In5P2AsSb2 in P1, neutral Sb vacancy (site 1 of 2), 30-atom cell, from the pure elements by PBE+D3 (remark: doubtful: it includes the strain energy of another functional's geometry) → formation energy 1.80 eV
aluminium arsenide, neutral antisite arsenic on the aluminum sublattice, 32-atom supercell, Al-rich conditions by PBEsol → formation energy 3.10 eV
IrCuAl4 in I422, neutral antisite copper on the iridium sublattice, relative to the pure elements, supercell of 24 atoms by r2SCAN → formation energy 1.81 eV
ordered In0.4Ga0.4Al0.2P in Cm, neutral gallium vacancy (site 1 of 2), relative to the pure elements, supercell of 30 atoms by PBE+D3(BJ) (remark: doubtful: it includes the strain energy of another functional's geometry) → formation energy 4.21 eV